Relaxed structures from a DFT study of N on O's site near the interface of amorphous Al2O3 on amorphous InGa3Zn2O8

They can include metastable forms and reference structures, such as a clean host or a free molecule. Learned potentials proposed many of the starting structures, and made any amorphous part.

A periodic cell (Al104Ga60In20NO315Zn40, charge +2, net moment 1 μB), relaxed in HSE06:
540
Lattice="11 11 0 -11 11 0 0 0 25.3497" pbc="T T T"
Ga -2.611 3.935 0.226
O -3.148 9.357 0.207
O 7.859 9.359 0.232
O 0.301 9.908 0.292
Ga -2.671 14.955 0.273
O 0.273 20.893 0.28
In 2.556 3.902 0.368
In 2.553 14.868 0.419
Zn -3.518 11.284 0.618
O -5.39 7.181 0.679
O 5.599 7.182 0.666
Zn 7.492 11.296 0.704
Zn 3.639 11.643 0.704
Zn -7.422 11.673 0.653
Ga -1.418 9.095 0.914
Ga -1.42 20.082 0.917
Ga 3.478 7.332 1.004
Ga -5.449 16.247 0.96
Ga 5.546 16.23 0.957
Ga 3.427 18.317 1.004
O -2.056 5.502 1.131
O 3.697 5.456 1.13
O -2.042 16.491 1.131
O 3.687 16.451 1.132
In -0.026 6.197 1.216
O 1.532 7.708 1.188
O -5.165 14.197 1.171
O 5.808 14.173 1.214
In -0.013 17.197 1.239
O 1.509 18.719 1.191
O -2.01 2.858 1.603
Zn -0.06 2.883 1.617
O -8.01 13.309 1.645
O -1.992 13.838 1.572
O 0.347 0.995 1.711
O -7.718 10.118 1.739
O 2.998 13.275 1.695
Zn -0.043 13.889 1.661
O 3.303 10.082 1.773
O 0.369 12.009 1.758
Zn -9.564 9.704 1.885
Zn 1.456 9.652 1.903
O -2.018 10.542 2.117
O 8.964 10.534 2.147
O 6.256 11.34 2.226
O -4.715 11.379 2.167
O 0.714 4.492 2.313
O -1.139 7.805 2.307
O -1.133 18.794 2.317
O 0.742 15.494 2.35
Ga -4.949 13.121 2.604
Ga 6.022 13.091 2.642
O -5.028 5.518 2.796
Zn -2.704 6.397 2.763
O -7.07 7.811 2.758
O 3.958 7.779 2.806
O -5.005 16.525 2.81
Zn -2.704 17.397 2.752
O -3.756 7.994 3.103
Ga -0.717 11.379 3.117
Ga 10.281 11.401 3.096
O 7.255 7.965 3.156
Zn -2.321 3.633 3.295
Ga -5.391 7.294 3.337
Zn -2.251 14.611 3.275
In -3.724 10.01 3.42
Ga -8.173 13.038 3.429
Ga 5.622 7.281 3.466
Ga 3.874 9.836 3.485
Ga -7.155 9.893 3.452
In 7.289 9.982 3.468
Ga 2.818 12.998 3.477
O 0.373 9.844 3.593
O 0.355 20.851 3.575
O -6.346 13.582 3.842
O 0.906 6.749 3.901
Ga -0.328 8.097 3.943
O -3.725 13.473 3.947
O 4.632 13.552 3.887
Zn -6.258 15.62 3.919
Zn 4.765 15.584 3.927
O 0.944 17.747 3.907
Ga 1.213 4.83 4.04
O 7.246 13.439 3.975
Ga -0.304 19.093 3.952
O -8.126 11.38 4.125
Ga 1.246 15.839 4.085
O 2.915 11.336 4.166
O -1.058 1.812 4.272
O -2.339 5.218 4.304
Zn 2.763 7.119 4.316
O -1.018 12.841 4.262
O -2.236 16.206 4.261
Zn 2.799 18.151 4.305
O 5.438 9.639 4.411
O -5.581 9.754 4.374
O 1.715 2.946 4.529
O 3.047 5.199 4.612
O 1.734 13.946 4.582
O 3.083 16.21 4.691
O -2.404 10.679 4.915
O -8.056 8.94 5.011
O 8.557 10.649 4.993
O 2.976 8.876 5.064
Zn 1.621 10.299 5.098
Zn -9.418 10.367 5.084
O -5.89 7.222 5.157
Ga -2.711 12.51 5.208
Ga 8.252 12.485 5.239
O 5.169 7.121 5.298
Ga -5.522 13.483 5.54
O -1.047 8.044 5.603
Ga 5.448 13.449 5.594
O -1 19.011 5.622
O -5.069 15.288 5.663
O 5.868 15.26 5.66
Zn -0.353 2.889 5.808
O 0.432 4.689 5.76
Zn -0.239 13.867 5.815
O 0.5 15.702 5.822
Ga 4.631 8.775 6.021
Ga -6.399 8.863 5.961
O -4.377 12.171 6.099
In -3.122 15.897 6.119
In -3.219 4.949 6.206
O 6.588 12.135 6.16
In 2.355 3.846 6.449
O -2.292 2.83 6.518
Zn -0.344 6.333 6.516
O -2.234 13.854 6.497
In 2.444 14.911 6.52
Zn 4.8 16.888 6.45
Zn 4.83 5.75 6.624
Zn -0.289 17.34 6.561
O 0.521 21.302 6.642
In 9.055 9.542 6.711
In -1.99 9.552 6.659
O 0.618 10.381 6.689
O -6.964 13.493 6.702
O 4.01 13.443 6.771
O 4.531 10.346 7.037
O -6.497 10.467 6.969
O -3.979 9.178 7.219
O 7.05 9.117 7.294
O 0.886 2.428 7.371
O 1.158 7.176 7.399
Ga -4.729 10.843 7.363
Ga 6.293 10.787 7.44
O 0.997 13.507 7.434
O -1.869 5.73 7.47
O -1.891 16.759 7.457
O 1.284 18.06 7.485
O 3.356 5.126 7.676
O -4.72 6.033 7.701
Zn -9.501 11.578 7.725
Zn 1.611 11.672 7.666
Ga 0.826 19.766 7.709
O -6.816 8.057 7.783
Ga 0.786 8.869 7.776
O 3.615 16.116 7.774
O 4.206 7.967 7.925
O -2.174 11.263 8.008
O -4.773 16.895 7.965
O 8.745 11.232 8.13
Ga -6.568 12.973 8.401
O -0.905 19.818 8.435
Zn 2.677 6.734 8.484
O -0.957 8.971 8.493
Ga 4.421 12.934 8.485
In -2.911 13.188 8.489
In 7.973 13.231 8.507
Ga -7.158 9.799 8.633
Ga 3.843 9.732 8.726
O -4.889 12.212 8.673
O 6.082 12.153 8.743
Zn 2.831 17.723 8.703
In -4.848 7.828 8.811
O -8.994 9.614 8.792
In 6.168 7.807 8.897
O 3.148 11.699 8.871
O -7.873 11.818 8.886
O 2.017 9.435 8.977
Ga 5.413 15.86 8.987
Ga 0.254 2.713 9.105
O -3.921 4.006 9.088
Ga 0.445 13.723 9.217
Zn -2.107 16.061 9.212
Zn -2.289 5.187 9.264
O -3.71 14.888 9.37
Ga -5.297 15.77 9.367
O -1.264 14.209 9.514
O -1.416 3.236 9.563
O -5.54 9.711 9.584
O 0.183 0.883 9.66
O 5.462 9.693 9.69
Ga -1.374 10.886 9.685
O 0.263 11.863 9.664
O -6.532 14.334 9.658
O 4.473 14.311 9.686
O 1.481 3.891 9.782
Ga 9.524 10.997 9.824
Ga -1.482 7.905 9.915
O 1.631 14.98 9.852
Ga -1.52 18.964 9.903
O -6.129 6.331 10.04
O -3.196 7.278 9.986
O -3.24 18.439 10.144
O -0.818 6.259 10.273
Zn -9.162 11.037 10.31
Zn 1.907 11.054 10.332
O -1.001 17.27 10.446
O 5.225 6.139 10.506
Zn -4.685 11.242 10.492
O -2.736 11.981 10.506
Zn 6.265 11.251 10.623
O 8.174 12.055 10.623
O 2.029 17.938 10.634
Ga 2.948 3.217 10.69
O 2.228 6.848 10.653
Ga 3.088 14.398 10.878
O -1.171 9.473 10.967
O -1.186 20.518 10.981
In 0.69 5.293 11.221
In 0.723 16.406 11.209
O -8.16 9.76 11.289
O 2.992 9.845 11.332
O -8.613 12.673 11.497
O 2.456 12.765 11.501
Ga 3.789 6.165 11.566
In -1.828 13.591 11.632
In -1.886 2.662 11.706
Zn -2.758 17.326 11.773
Ga 4.421 17.473 11.832
Zn -3.293 6.468 11.859
Ga 2.181 8.359 11.884
Ga 2.095 19.267 11.94
O 3.081 4.519 12.002
O 0.034 14.556 12.04
O -5.655 11.702 12.076
O 5.322 12.042 12.137
O 3.554 15.733 12.081
O -0.042 3.511 12.173
O -2.815 4.59 12.154
O -2.707 15.471 12.164
O -5.003 7.212 12.475
Zn -7.391 11.066 12.472
Zn 3.663 11.203 12.546
O -0.718 1.045 12.832
Ga 1.039 1.549 12.813
Ga -1.138 9.159 12.805
O -0.695 12.133 12.805
Ga 1.094 12.562 12.785
Ga -1.133 20.202 12.835
O 3.532 7.454 12.868
O 0.632 8.329 12.946
O -2.551 18.921 12.944
O -2.609 8.054 12.999
O 3.405 18.518 13.034
O 0.55 19.349 13.052
O 0.664 5.67 13.298
O -5.705 14.143 13.348
O 0.559 16.712 13.319
O -9.028 11.092 13.549
O 1.951 11.056 13.513
Ga 6.206 12.875 13.479
Ga -4.743 12.261 13.552
O -3.034 13.071 13.597
O 8.049 13.167 13.628
Zn 3.414 3.696 13.748
Ga -4.305 8.525 13.694
O 6.01 14.702 13.686
Al -3.185 4.182 13.837
N -4.906 15.104 13.79
Al 0.211 15.068 13.8
Zn 4.149 15.189 13.805
Al 0.162 4.104 13.935
O 6.649 10.216 13.918
Al -3.005 15.029 13.856
O 1.517 2.846 14.024
O 1.441 13.816 14.025
Ga 7.17 8.516 14.131
O -4.415 10.354 14.189
Al 0.707 7.096 14.271
O -1.216 10.082 14.367
O 9.627 10.057 14.446
Al 0.587 18.097 14.37
O -1.493 4.115 14.61
Ga -1.493 12.001 14.564
Ga 9.416 11.996 14.582
O -1.361 14.913 14.551
Al 3.759 7.451 14.665
O -3.53 5.702 14.795
O -3.347 16.599 14.807
O 4.044 5.628 14.875
O 5.726 7.449 14.872
Al -7.333 7.565 14.889
O 4.199 16.794 15.028
O 3.357 9.245 15.054
Al -5.177 16.488 15.097
O -5.21 7.744 15.184
O -7.6 9.362 15.169
Al -8.952 10.537 15.191
Al 2.017 10.479 15.156
O 5.553 12.453 15.212
O 2.096 6.907 15.283
O -0.698 7.349 15.26
O -5.452 12.458 15.337
O 2.025 17.833 15.304
O -0.781 18.389 15.439
Al 6.491 10.952 15.486
O 3.326 14.491 15.535
O 3.244 3.437 15.734
Al -5.134 5.899 15.656
Al -2.238 6.563 15.743
O -0.432 2.011 15.798
O 0.836 4.364 15.795
Al 1.547 13.516 15.814
Al 1.498 2.564 15.89
Al 2.535 5.208 15.88
O 8.027 8.344 15.888
Al -1.041 9.073 15.855
Al -4.449 11.11 15.941
O -0.344 12.921 15.905
O 0.852 15.309 15.859
Al 2.533 16.169 15.872
Al -2.352 17.586 15.93
O -2.673 11.4 15.971
O 8.122 11.439 15.986
O 2.387 11.962 16.033
Al -1.067 20.112 15.998
O 0.687 20.71 16.001
O 0.675 9.693 16.065
O -8.697 12.003 16.118
O -2.691 8.303 16.153
Al 4.817 13.783 16.232
Al -6.232 13.737 16.346
Al -0.985 14.675 16.346
Al -1.201 3.626 16.385
O 5.713 9.752 16.47
O -5.165 15.178 16.479
O 5.828 15.225 16.502
Al 4.055 9.346 16.678
Al 6.329 8.067 16.814
Al -4.35 8.265 16.842
Al -6.934 9.371 16.845
O -5.261 9.818 16.776
O -2.701 14.046 16.783
O -1.978 5.255 16.932
O -2.893 2.942 16.952
O -7.008 7.647 17.021
O -1.792 16.253 16.957
O 4.321 7.664 17.105
O -4.003 17.397 17.139
O -4.259 6.43 17.206
Al -3.574 15.538 17.259
Al -3.644 4.504 17.368
Al -2.643 12.438 17.39
Al 8.011 12.297 17.526
O 2.648 5.37 17.621
O 2.946 10.185 17.616
O 2.631 16.309 17.613
O -8.118 10.235 17.7
O 4.394 12.998 17.709
Al 1.129 20.675 17.742
O 1.562 2.639 17.815
Al 1.187 9.627 17.803
O -4.264 12.013 17.816
O 1.688 13.583 17.768
Al 2.796 12.021 17.921
O -6.696 12.969 17.886
Al -8.344 12.058 18.033
O -0.84 20.201 17.983
O -0.655 3.534 18.177
Al 3.027 7.013 18.183
O 1.545 7.965 18.235
O -0.66 9.156 18.238
O -0.507 14.502 18.202
Al 2.837 17.983 18.163
O 1.395 19.009 18.234
O 6.577 11.602 18.285
Al 1.307 4.396 18.405
Al 1.311 15.33 18.395
O 6.89 8.514 18.452
O -10.171 11.258 18.514
O -1.458 11.917 18.548
O 9.378 11.937 18.544
Al 0.112 12.841 18.546
Al -0.064 1.89 18.597
O 0.215 5.764 18.609
O -4.072 8.493 18.584
O 1.042 11.24 18.593
O 0.279 16.744 18.686
Al -1.411 16.071 18.916
Al -3.611 17.848 18.939
Al -1.438 5.097 18.973
Al -3.657 6.8 19.007
Al -0.139 7.472 18.997
Al -5.373 12.652 19.019
O -3.353 15.781 19.024
Al -0.159 18.439 19.004
O -3.417 4.827 19.099
O -1.907 6.886 19.128
O -1.877 17.899 19.068
Al 5.227 12.545 19.239
Al 9.564 10.336 19.313
Al 6.47 10.05 19.378
Al -1.429 10.329 19.382
O -6.357 9.262 19.622
O 4.823 9.346 19.668
Al -4.62 9.745 19.745
O 3.515 11.899 19.678
O 3.613 6.79 19.804
O 3.479 17.751 19.775
O -8.081 11.846 19.867
O 1.995 4.268 20.097
O -4.992 6.421 20.141
O 6.105 6.421 20.085
O 6.072 13.906 20.143
O 2.009 15.197 20.097
O 8.073 10.068 20.18
O -2.938 10.212 20.222
O -4.75 13.874 20.161
O 0.466 1.958 20.279
O -5.237 11.444 20.305
O 0.615 12.905 20.261
Al -9.831 11.206 20.415
Al 1.104 11.162 20.491
Al -4.689 15.676 20.513
Al -6.133 7.752 20.609
Al 5.044 7.821 20.649
O -8.915 9.595 20.59
O 2.184 9.736 20.599
Al -7.307 10.415 20.603
O 5.86 11.463 20.618
Al 6.221 15.682 20.558
O -1.12 4.714 20.688
O 0.308 7.498 20.707
Al 3.865 10.426 20.696
O -1.133 15.728 20.657
O 0.215 18.478 20.736
O -0.438 21.364 20.722
Al 3.079 5.494 20.848
O -0.461 10.382 20.821
Al 3.017 16.454 20.849
Al 1.403 3.025 21.248
O 4.51 4.555 21.342
O -4.631 8.737 21.328
Al 1.427 14.007 21.285
O 4.459 15.583 21.414
Al -4.271 12.683 21.536
Al 6.692 12.808 21.487
Al 0.109 16.804 21.53
Al 0.167 5.822 21.557
Al 1.831 8.157 21.557
O 6.387 8.579 21.59
Al 1.772 19.102 21.564
O 1.937 6.263 21.944
O -7.336 8.124 21.91
O 3.703 8.246 21.882
Al 7.742 9.568 21.854
Al -3.253 9.658 21.898
O 1.856 17.203 21.936
O -3.71 4.862 22.037
O 8.362 13.341 21.984
O -2.598 13.366 21.985
O -3.691 15.887 22.036
Al -2.026 4.188 22.14
Al -2.02 15.223 22.11
O -9.878 11.398 22.233
O 1.141 11.43 22.288
O -8.229 13.474 22.283
O 2.796 13.457 22.302
O 0.521 4.011 22.387
O -7.007 10.915 22.39
O 0.461 14.936 22.391
O 4.035 10.942 22.48
Al -0.246 21.179 22.525
Al -0.256 10.237 22.624
Al -6.749 14.372 22.633
O -3.989 11.122 22.654
Al 4.253 14.376 22.688
O -1.777 20.033 22.676
O -1.094 6.066 22.778
O -1.81 9.123 22.756
O 7.231 11.086 22.837
O -5.281 13.425 22.813
O -1.131 16.941 22.833
O 5.735 13.433 22.856
Al -8.42 11.823 23.001
O 0.914 8.858 23.054
Al 2.612 11.821 23.067
O 0.905 19.816 23.052
O -5.876 6.385 23.395
O 5.087 6.401 23.355
Al -4.339 16.789 23.421
Al -4.312 5.749 23.45
Al -1.644 7.503 23.538
Al -6.723 7.866 23.506
Al 4.3 7.92 23.481
Al -5.584 10.793 23.461
Al 5.501 10.807 23.507
Al 8.549 12.336 23.461
Al -1.653 18.461 23.531
Al -2.161 12.795 23.607
O 10.057 11.464 23.846
O -1.661 3.791 23.942
O -0.894 11.577 23.924
O -3.33 7.133 23.982
O -5.511 9.114 24.044
O -1.642 14.604 23.972
O -3.33 18.127 24.014
Al 0.104 3.98 24.057
O 5.476 9.149 24.124
Al 0.133 14.985 24.078
O -6.848 14.488 24.398
O 4.148 14.474 24.443
O 2.981 8.025 24.648
O -8.836 11.533 24.657
O 2.204 11.544 24.72
Al -5.228 13.561 24.732
O 2.963 19.01 24.655
O -4.287 4.584 24.843
Al 1.153 8.404 24.79
O -3.425 12.905 24.842
Al 5.801 13.576 24.784
O -4.273 15.623 24.818
Al 1.124 19.396 24.79
O -5.832 11.829 24.87
O 5.218 11.839 24.916
O 7.61 12.894 24.866
O 0.582 2.593 25.041
O 0.988 5.156 25.004
O -0.647 7.731 24.989
Al -4.346 8.182 25.026
Al 6.66 8.194 25.04
O 0.994 16.167 25.018
O -0.656 18.697 24.983
O 0.646 13.619 25.087
Al 0.451 0.745 25.182
Al 0.507 11.76 25.26
